First-principles data

V2MoSn in P4/mmm by r²SCAN => volume-normalized absorption cross section of a small nanosphere in water (400–700 nm) 8.8 μm²/μm³, volume-normalized absorption cross section of a small nanosphere in water (700–1350 nm) 3.9 μm²/μm³
Ta4C3 in R3m by r²SCAN => volume-normalized absorption cross section of a small nanosphere in water (400–700 nm) 13 μm²/μm³, volume-normalized absorption cross section of a small nanosphere in water (700–1350 nm) 3.9 μm²/μm³
BaRhZn2 in Cmcm by r²SCAN => volume-normalized absorption cross section of a small nanosphere in water (400–700 nm) 21 μm²/μm³, volume-normalized absorption cross section of a small nanosphere in water (700–1350 nm) 6.5 μm²/μm³
AgCuPSe4 in I-4 by r2SCAN+rVV10 => volume-normalized absorption cross section of a small nanosphere in water (400–700 nm) 6.2 μm²/μm³, volume-normalized absorption cross section of a small nanosphere in water (700–1350 nm) 8.1 μm²/μm³
Fr3AuPo in P63/m by r2SCAN+rVV10 => volume-normalized absorption cross section of a small nanosphere in water (400–700 nm) 7.1 μm²/μm³, volume-normalized absorption cross section of a small nanosphere in water (700–1350 nm) 13 μm²/μm³
La4P2TeS in P2/m by r2SCAN+rVV10 => volume-normalized absorption cross section of a small nanosphere in water (400–700 nm) 8.3 μm²/μm³, volume-normalized absorption cross section of a small nanosphere in water (700–1350 nm) 21 μm²/μm³
Ti2CuGa2 in P4/mbm by r²SCAN => volume-normalized absorption cross section of a small nanosphere in water (400–700 nm) 15 μm²/μm³, volume-normalized absorption cross section of a small nanosphere in water (700–1350 nm) 4.6 μm²/μm³
FePt2Cu in P4/mmm by r²SCAN => volume-normalized absorption cross section of a small nanosphere in water (400–700 nm) 12 μm²/μm³, volume-normalized absorption cross section of a small nanosphere in water (700–1350 nm) 4.3 μm²/μm³
Tb2MgPd2 in P4/mbm by r²SCAN => volume-normalized absorption cross section of a small nanosphere in water (400–700 nm) 22 μm²/μm³, volume-normalized absorption cross section of a small nanosphere in water (700–1350 nm) 5.2 μm²/μm³
CeCo2Si2 in I4/mmm by r²SCAN => volume-normalized absorption cross section of a small nanosphere in water (400–700 nm) 19 μm²/μm³, volume-normalized absorption cross section of a small nanosphere in water (700–1350 nm) 6.0 μm²/μm³
SrMgAl2Ge2 in P-3m1 by r²SCAN => volume-normalized absorption cross section of a small nanosphere in water (400–700 nm) 11 μm²/μm³, volume-normalized absorption cross section of a small nanosphere in water (700–1350 nm) 5.1 μm²/μm³
Y4SbPS2 in P2/m by r²SCAN => volume-normalized absorption cross section of a small nanosphere in water (400–700 nm) 13 μm²/μm³, volume-normalized absorption cross section of a small nanosphere in water (700–1350 nm) 19 μm²/μm³
Sr3BO5 in I4/mcm by r²SCAN => volume-normalized absorption cross section of a small nanosphere in water (400–700 nm) 2.0 μm²/μm³, volume-normalized absorption cross section of a small nanosphere in water (700–1350 nm) 15 μm²/μm³
YAg6Al6 in Immm by r²SCAN => volume-normalized absorption cross section of a small nanosphere in water (400–700 nm) 13 μm²/μm³, volume-normalized absorption cross section of a small nanosphere in water (700–1350 nm) 3.9 μm²/μm³
ZrAu2Zn8 in Immm by r²SCAN => volume-normalized absorption cross section of a small nanosphere in water (400–700 nm) 11 μm²/μm³, volume-normalized absorption cross section of a small nanosphere in water (700–1350 nm) 3.5 μm²/μm³
La2PdPt3Ge4 in P-4m2 by r²SCAN => volume-normalized absorption cross section of a small nanosphere in water (400–700 nm) 22 μm²/μm³, volume-normalized absorption cross section of a small nanosphere in water (700–1350 nm) 6.6 μm²/μm³
Ag5Au6Ga in Cmmm by r²SCAN => volume-normalized absorption cross section of a small nanosphere in water (400–700 nm) 30 μm²/μm³, volume-normalized absorption cross section of a small nanosphere in water (700–1350 nm) 1.3 μm²/μm³
Ti4SbN2S in P-6m2 by r²SCAN => volume-normalized absorption cross section of a small nanosphere in water (400–700 nm) 20 μm²/μm³, volume-normalized absorption cross section of a small nanosphere in water (700–1350 nm) 4.5 μm²/μm³
Zr3Ni2PtAl3 in P-62m by r²SCAN => volume-normalized absorption cross section of a small nanosphere in water (400–700 nm) 14 μm²/μm³, volume-normalized absorption cross section of a small nanosphere in water (700–1350 nm) 4.8 μm²/μm³
Nb2MoPd in P4/mmm by r²SCAN => volume-normalized absorption cross section of a small nanosphere in water (400–700 nm) 9.0 μm²/μm³, volume-normalized absorption cross section of a small nanosphere in water (700–1350 nm) 4.4 μm²/μm³
Au14InSn in P4/mmm by r²SCAN => volume-normalized absorption cross section of a small nanosphere in water (400–700 nm) 26 μm²/μm³, volume-normalized absorption cross section of a small nanosphere in water (700–1350 nm) 2.0 μm²/μm³
La2Pt2Bi in P4/mbm by r2SCAN+rVV10 => volume-normalized absorption cross section of a small nanosphere in water (400–700 nm) 15 μm²/μm³, volume-normalized absorption cross section of a small nanosphere in water (700–1350 nm) 6.1 μm²/μm³
Ti2Pd3Cu4 in C2/m by r²SCAN => volume-normalized absorption cross section of a small nanosphere in water (400–700 nm) 9.7 μm²/μm³, volume-normalized absorption cross section of a small nanosphere in water (700–1350 nm) 3.8 μm²/μm³
C14 LuMg2 in P63/mmc by r²SCAN => volume-normalized absorption cross section of a small nanosphere in water (400–700 nm) 24 μm²/μm³, volume-normalized absorption cross section of a small nanosphere in water (700–1350 nm) 3.9 μm²/μm³